Simulation summary

Within HSE06 on r²SCAN+rVV10 geometries, a substrate-free HfO2 film 8 cation layers thick, cut parallel to the (100) plane of the tetragonal P42/nmc crystal (1 O removed from each face of the 37 Å² slab cell with 2 F added for each one, indexed using cell edges of 3.6, 3.6 and 5.2 Å) (remark: not checked against measurements; it may have no barrier to the lower form; rough, as the bare film leaves this phase; only metastable) is found to have a total-energy change per oxygen atom of the bare film replaced by 2 F, with uptake of HF and release of H2O (exothermic if negative) of -2.042 eV.

a free-standing (110) slab of cubic (Fm-3m) ZrO2 with 8 cation layers (H2O uptake: 2 per 36 Å² per face) was studied in r²SCAN+rVV10 (remark: this method missed its lab check; the film left that phase as it relaxed, and what it became depends on the search; rough, as the bare film leaves this phase), where its E_ads per H2O on the clean slab (negative if exothermic) equals -1.856 eV.

Within LDA on r²SCAN+rVV10 geometries, a Pca2_1 Hf0.5Zr0.5O2 (011) slab in vacuum (8 cation layers) (1×2 slab, polar along c, layer-by-layer Hf/Zr ordering, each 75 Å² cell carrying 1 added OH⁻ on its positive face and as many H⁺ on its negative face) (remark: not checked against measurements; includes the effect of the field from its faces' net charge; rough, as the bare film leaves this phase) is found to have an energy of reaction of the pristine film with H2O, per charge pair formed on its faces (negative if exothermic) of 0.274 eV.